DFT results

1. bare Ru(0001) slab, methoxo(methyl)bis(methylcyclopentadienyl)hafnium adsorbed, 1.01 nm² cell: r2SCAN+rVV10 (remark: crowded by its periodic images; the adsorbed molecule has a nearly broken bond) dipole moment change per cell upon adsorption (positive end outward = positive) 1.16 e Å, ΔWF upon adsorption -2.12 eV, ΔE_ZPE of adsorption -0.11 eV